Task: estimate the DFT (r2SCAN) result for KLiMn5Cu2As5 (space group P-4m2).
Answer: formation energy -0.46 eV/atom

Q: What does r²SCAN+rVV10 give for Ti₂Ni₃Bi₃ (space group P1̄)?
A: The formation energy is -0.26 eV/atom.

Task: estimate the DFT (r2SCAN) result for Sc₂RhIr₁₁Sn₂B₂ (space group Cm).
Answer: formation energy -0.51 eV/atom

Q: What does hybrid DFT (HSE06) give for InOsO₄ (space group I4₁md)?
A: The formation energy is -1.19 eV/atom.